Computed values

| Formula | Symmetry | Method | Remark | Result |
|---|---|---|---|---|
| orthorhombic Ti6Zn5In | Immm | r²SCAN | - | indium electric field gradient (Vzz) -12.6 ×10²¹ V/m²; In-site field-gradient asymmetry parameter 0.17; size of the In NMR quadrupolar coupling CQ 235 MHz; maximum indium nuclear quadrupole resonance (NQR) frequency 39.1 MHz |
| orthorhombic Y5Pd6In11 | Cmmm | r²SCAN | - | Drude plasma frequency 2.62 eV; root-mean-square Fermi velocity 4.06 ×10⁵ m/s; ρ·λ 31.4 ×10⁻¹⁶ Ω m²; lowest plasma frequency ωp 1.81 eV; maximum plasma energy ħω_p 3.44 eV; figure of merit ρλ along the optimal transport axis 19.8 ×10⁻¹⁶ Ω m² |
| NaBiMoReO8 | I-4 | r2SCAN+U | - | electron effective mass for density of states calculations 6.1 m_e; effective density of states for electrons at T = 300 K 3.8e+20 cm⁻³; CB1–CB2 separation within the CBM spin channel 0.04 eV; effective mass of holes 3.5 m_e; density-of-states mass md* for holes 8.0 m_e; effective DOS Nv (T = 300 K) 5.7e+20 cm⁻³ |
| Y6GeP2S3 | C2/m | r²SCAN | - | density of states at the Fermi level 0.25 per eV per atom |
| tetragonal Ag2InGeS4 | I-4 | r²SCAN | - | average net Bader charge per Ag atom 0.43 e; average net Bader charge per In atom 1.31 e; average net Bader charge per Ge atom 1.09 e; average net Bader charge per S atom -0.81 e |
| SrScInBr6 | P-31c | r2SCAN+rVV10 | - | ab-plane hole mass 0.68 m_e; c-axis hole mass mh,c 0.73 m_e |
| orthorhombic LaPaS3 | Pnma | r²SCAN | - | La 5d electron count per atom (filled states) 1.8; La 4f electron count per atom (filled states) 0.2; occupied La 4f band center relative to the Fermi level -3.01 eV; Pa 6d electron count per atom (filled states) 2.4; Pa 5f electron count per atom (filled states) 1.7; occupied Pa 5f band center relative to the Fermi level -1.27 eV |
| monoclinic TlCrP2S7 | C2 | r2SCAN shifted to the HSE06 gap | - | refractive index at 589 nm normal to the ab plane 2.44; index of refraction along b at a wavelength of 589 nm 2.57; RI at 589 nm (along a) 2.66 |
| tetragonal EuNiGe3 | I4mm | r²SCAN | - | Drude plasma frequency 3.56 eV; root-mean-square Fermi velocity 4.52 ×10⁵ m/s; ρ·λ 19.5 ×10⁻¹⁶ Ω m²; lowest plasma frequency ωp 2.53 eV; maximum plasma energy ħω_p 3.97 eV; figure of merit ρλ along the optimal transport axis 16.1 ×10⁻¹⁶ Ω m² |
| BaMg4In2 | P42/mnm | r²SCAN | elastically unstable | C11 -4.9 GPa; C12 82.1 GPa; C13 24.9 GPa; C33 72.1 GPa; C44 21.8 GPa; C66 17.2 GPa |
| CdPaF6 | Fm-3m | r2SCAN shifted to the HSE06 gap | - | direct-transition absorption onset at α = 10 × 10⁴ cm⁻¹ 5.46 eV; direct-transition absorption coefficient α(589 nm) 0.00 per μm; ideal solar cell efficiency for a 0.5 μm thick absorber with direct absorption only 0.0 % |
| Ru5CuGa6 | Immm | r²SCAN | - | CIE 1976 lightness 75; CIELAB a* (+ red, − green) 1; b* coordinate in CIELAB colour space 4; C* (CIELAB color) 5 |